Calculated properties

compound & symmetry & case & functional & remark & result \\
\hline
ordered PbSe$_{0.5}$Te$_{0.5}$ & R$\bar{3}$m & - & PET-OMat-S (machine-learned potential) & - & volume per atom 32.6 Å³ per atom \\
indium iron oxide InFeO$_{3}$ & R32 & +1.5% uniaxial strain along [0001] & PBE & - & mean strain normal to the load axis -0.390 % \\
InGa3N4 & P-4m2 & +2.4% biaxial strain in the (001) plane & PBEsol & - & out-of-plane strain ε$_{⊥}$ for the (001) orientation -2.802 % \\
Sn2Ge3Si3 & Cm & - & PBEsol & - & lattice parameter a 13.50 Å; lattice constant b 4.098 Å; c 7.113 Å; density ρ 4.623 g/cm3; average nearest-neighbor distance ⟨d$_{NN}$⟩ 2.442 Å; lattice parameter β (conventional cell) 99.88 deg \\
CoCrS$_{2}$I$_{2}$ & - & two-dimensional structure, on the lattice of CoCrS2Br2 & PBEsol & - & electronic density of states near the Fermi level (within about 0.2 eV) 0.369 states/eV per atom; electron spin polarization in an energy window around E$_{F}$ 18.84 %; maximum spin magnetic moment on a single atom 2.575 μ_B \\
NaSbTe$_{2}$ & R$\bar{3}$m & +3.6% uniaxial strain along [0001], other dimensions held & PBE+D3(BJ) & doubtful; without LO-TO splitting & highest optical phonon frequency at Γ 247 cm⁻¹ \\
Pt2Si & I4/mmm & - & PBEsol & - & bulk resistivity × MFP, basal plane 17.71 10⁻¹⁶ Ω m²; ρ$_{0λ}$ along c 6.537 10⁻¹⁶ Ω m² \\
Sr$_{3}$ZrTiRuO$_{9}$ & P3m1 & -2.4% uniaxial strain along [0001] & LDA+U & doubtful: the average over energy may be far from the value at the Fermi level itself, and can even change the other way & electronic density of states near the Fermi level (within about 0.4 eV) 0.245 states/eV per atom; electron spin polarization in an energy window around E$_{F}$ -37.01 % \\